{"formula": "fcc Cu symmetric tilt Σ5 (210)/[001] GB with Pt solute", "case": "substituting for Cu 2.6 Å from the boundary plane, one solute atom per 0.86 nm²", "xc": "r2SCAN", "remark": "this method missed its lab check", "E_seg relative to a substitutional site in bulk Cu (negative if bound) [eV]": 0.02}